When RhSb in Pnma is calculated with r2SCAN, the heat of formation is -0.52 eV per atom. When monoclinic CsI4 in P21/c is calculated with r2SCAN+rVV10, the modulus of rigidity is 5 GPa and the Young's modulus E is 14 GPa. When interstitial H in LaNi4Cu in Cmmm is calculated with PBEsol, the single-atom hydrogen binding energy in the host is 0.37 eV, the ΔV on adding one H atom is 2.6 Å^3 and the change in total magnetic moment of the cell on adding one H atom is 0.00 μB. When tetragonal ordered In0.5Al0.5Te in I4/mcm is calculated with HSE06, the theoretical energy gap is 0.30 eV.